First-principles data

monoclinic (P21/c) HfO2 with La on 6.25% of the cation sites and compensating vacancies on 1.56% of the O sites, clamped to the polar phase's (001) plane at +3% biaxial strain, in its own lowest orientation, one quasi-random Hf30La2O63 cell / HSE06 on r²SCAN+rVV10 geometries (remark: not checked against measurements) / film energy relative to the polar orthorhombic phase (Pca2_1) film -88.8 meV per formula unit
gas-phase reaction RhH2Cl + H2 → RhH3 + HCl / collision-limit rate theory on r²SCAN-D4//ωB97X-D3(BJ) (remark: the same calculation in ωB97M-V missed its lab check on rates; no saddle was found, and the real rate may be far lower) / decadic logarithm of an upper limit on the reaction rate constant in cm³ per molecule per second at 100 °C in the high-pressure limit -13.1 / decadic logarithm of an upper limit on the reaction rate constant in cm³ per molecule per second at 200 °C in the high-pressure limit -12.2 / decadic logarithm of an upper limit on the reaction rate constant in cm³ per molecule per second at 300 °C in the high-pressure limit -11.6 / decadic logarithm of an upper limit on the reaction rate constant in cm³ per molecule per second at 400 °C in the high-pressure limit -11.2
InP:B (F-43m, [B] = 1.2×10²¹ cm⁻³, 6.25% of the In sublattice), periodically arranged neutral impurities, cell dimensions from r2SCAN+rVV10 for the undoped crystal, no spin-orbit interaction / LAK on r²SCAN geometries (remark: not checked against measurements) / computed undoped band-gap energy Eg0 1.598 eV / computed occupied–unoccupied gap of the doped cell on the sampled k-grid 1.317 eV
trigonal Pt-Al compound Pt2Al3 in P-3m1, freestanding 0.63 nm thick membrane with (01-12) surface orientation, made, 9-monolayer film, J ∥ [01-1-1], 300 K / PBEsol on rescaled r²SCAN geometries (remark: not checked against measurements) / Sharvin conductance per unit width with EF shifted by -0.2 eV 4.08 G₀/nm / Sharvin conductance per unit width with EF shifted by -0.1 eV 3.84 G₀/nm / Sharvin conductance per unit width with EF shifted by +0.1 eV 2.72 G₀/nm / Sharvin conductance per unit width with EF shifted by +0.2 eV 2.43 G₀/nm
AlP in F-43m, in tension along [100], other stresses relaxed / r2SCAN (remark: past the first instability in r2SCAN) / minimum acoustic wave modulus ρv_min² (32.5% strain in tension) 1.1 GPa
hexagonal cadmium(II) selenide (CdSe) in P6_3mc, P_Se at the (0001) I2 stacking fault, q = -1, with respect to the same defect in the bulk on the polar fault's low-energy side / r²SCAN (VASP) (remark: not checked against measurements; uncertain by about 0.01 eV from the potential step across the fault) / site energy E_site in cubic (ABC) stacking at a distance of 0.4 Å from the central plane of the fault in the anion-face direction 0.014 eV / E_site at d = 3.1 Å from the fault center (cation-face side, cubic layer) -0.003 eV / E_site (hexagonal stacking, 4.0 Å from the fault midplane toward the anion face) 0.043 eV / E_site (hexagonal stacking, 11.1 Å from the fault midplane toward the anion face) 0.051 eV
cubic ordered Ga0.25Al0.75P in P-43m, Ir_Ga, chemically ordered alloy, elemental reservoirs (Δμi = 0 for all species) / r²SCAN with HSE06 band edges (remark: not checked against measurements) / energy of defect formation with the Fermi level at the gap centre 2.38 eV / defect charge state q (EF at midgap) 0.00 e
an O vacancy near the interface of SiO2 on the polar faces of 4H-SiC, 3.1 Å into the amorphous SiO2 from interface 1, the Si face, (0001), of 4H-SiC against SiO2, total charge 0, reaction: Si-Si + NH3 → Si-NH2 + H-Si / r²SCAN + transition-state theory with a kT/h prefactor (remark: one path at one site in one model; the bonds that change differ from those named; an end point may not be fully relaxed; the products have a lower arrangement; not checked against measurements) / log10 of the ZPE-corrected reverse rate constant in s⁻¹ at 125 °C -13.0 / log10 of the ZPE-corrected reverse rate constant in s⁻¹ at 400 °C -2.2